Task: estimate the GGA-PBEsol result for Mg3ZnSn2O8 (R-3m).
Answer: volume 11.4 Å³/atom

Q: What does TM give for monoclinic Cd2Pb2PSb3 (C2)?
A: The volume is 33.1 Å³/atom.

Task: estimate the GGA-PBEsol result for cubic IrAg7 (Fm-3m) (+3% equibiaxial strain in (001)).
Answer: volume 16.4 Å³/atom

Q: What does r²SCAN+rVV10 give for trigonal K3HCl2 (P-3m1)?
A: The volume is 27.9 Å³/atom.

Q: What does HSE give for monoclinic Cs2Cd2SPo2 (C2/m)?
A: The volume is 40.2 Å³/atom.

Task: estimate the HSE result for tetragonal PdCuMg2 (P4/mmm).
Answer: volume 15.8 Å³/atom

Task: estimate the HSE result for monoclinic In4BAs2PSb2 (Cm) (-0.8% equibiaxial strain in (001)).
Answer: volume 26.4 Å³/atom

Q: What does HSE give for tetragonal Cs2NiF5 (P4/mmm) (under uniaxial strain of -1.2% in the [001] direction)?
A: The volume is 21.4 Å³/atom.

Task: estimate the rVV10 result for trigonal ZrTaSeTe3 (P3m1) (+1% equibiaxial strain in (0001)).
Answer: volume 28.7 Å³/atom

Q: What does HSE give for tetragonal Zr2WIn (P4/mmm)?
A: The volume is 20.4 Å³/atom.

Task: estimate the HSE result for CsNaHgO2 (I4mm).
Answer: volume 24.8 Å³/atom

Q: What does PET-OMat-S (machine-learned potential) give for Cu3CeBi2 (P-3m1)?
A: The volume is 21.6 Å³/atom.